First-principles data

compound & symmetry & method & result & measured \\
\hline
Fe13Mn3 & P4/mmm & MEAM (force field) & elastic constant C44 114.9 GPa; ν (Hill average) 0.287; aggregate compressional wave velocity V_P 5.931 km s⁻¹; v_t (polycrystal) 3.244 km s⁻¹; Debye temperature derived from elastic moduli 472.7 K & - \\
body-centered cubic molybdenum & - & r²SCAN+rVV10 & elastic constant C44 108.3 GPa; ν (Hill average) 0.300; aggregate compressional wave velocity V_P 6.642 km s⁻¹; v_t (polycrystal) 3.548 km s⁻¹; Debye temperature derived from elastic moduli 472.1 K & C44 = 110 GPa (bcc), Poisson's ratio = 0.32 (bcc, 298 K), longitudinal speed of sound = 6250 m/s (bcc), transverse speed of sound = 3350 m/s (bcc), Debye temperature = 460 K (bcc) \\
Sr2KAsI2 & P-6m2 & PET-OMAD-S (machine-learned potential) & elastic constant C44 14.54 GPa & - \\
copper (Cu) & Fm-3m & r²SCAN & elastic constant C44 90.21 GPa; ν (Hill average) 0.344; aggregate compressional wave velocity V_P 5.109 km s⁻¹; v_t (polycrystal) 2.491 km s⁻¹; Debye temperature derived from elastic moduli 368.4 K & C44 = 75.4 GPa (single crystal, 298 K, adiabatic), Poisson's ratio = 0.34 (fcc, 298 K), longitudinal speed of sound = 5.01 km/s (approximate), transverse speed of sound = 2.3 km/s (rolled), Debye temperature = 315 K (fcc) \\
GaIn2Sb3 & P3m1 & PET-OMat-S+D3(BJ) (machine-learned potential) & elastic constant C44 17.62 GPa; ν (Hill average) 0.308; empirically predicted hardness H_V 2.938 GPa; aggregate compressional wave velocity V_P 3.545 km s⁻¹; v_t (polycrystal) 1.868 km s⁻¹; Debye temperature derived from elastic moduli 193.9 K & - \\
LuScO3 & P3m1 & GGA-PBEsol & elastic constant C44 93.86 GPa; ν (Hill average) 0.394; aggregate compressional wave velocity V_P 5.386 km s⁻¹; v_t (polycrystal) 2.256 km s⁻¹; Debye temperature derived from elastic moduli 336.1 K & - \\
Ni2Ir3Ag & P3m1 & PET-OMat-S (machine-learned potential) & elastic constant C44 53.47 GPa; ν (Hill average) 0.330; aggregate compressional wave velocity V_P 4.627 km s⁻¹; v_t (polycrystal) 2.333 km s⁻¹; Debye temperature derived from elastic moduli 323.3 K & - \\
HfO2 & P42/nmc & PET-OMat-S+D3(BJ) (machine-learned potential) & elastic constant C44 26.60 GPa; ν (Hill average) 0.330 & HfO2 (phase not stated): Poisson's ratio = 0.25 (bulk value) \\
elemental manganese (Mn) & Fm-3m & GGA-PBE & elastic constant C44 179.9 GPa; ν (Hill average) 0.299; aggregate compressional wave velocity V_P 7.332 km s⁻¹; v_t (polycrystal) 3.926 km s⁻¹; Debye temperature derived from elastic moduli 591.7 K & Mn (A12, I-43m): transverse speed of sound = 3280 m/s, or 3.28 km/s; Mn (cubic): Debye temperature = 400 K; Mn (α, I-43m): longitudinal speed of sound = 5560 m/s (293 K); Mn (α, complex cubic, I-43m): Poisson's ratio = 0.24 \\
ScSbSe3 & R3m & PET-OMAD-S+D3(BJ) (machine-learned potential) & elastic constant C44 34.21 GPa; ν (Hill average) 0.249 & - \\
GeAl2SnO6 & R3 & MACE-MPA-0 (machine-learned potential) & elastic constant C44 56.92 GPa; ν (Hill average) 0.300; aggregate compressional wave velocity V_P 6.714 km s⁻¹; v_t (polycrystal) 3.586 km s⁻¹; Debye temperature derived from elastic moduli 538.7 K & - \\
Ge3Sb4 & P63/m & PET-OMAD-S (machine-learned potential) & elastic constant C44 12.98 GPa; ν (Hill average) 0.347; aggregate compressional wave velocity V_P 2.865 km s⁻¹; v_t (polycrystal) 1.386 km s⁻¹; Debye temperature derived from elastic moduli 145.7 K & - \\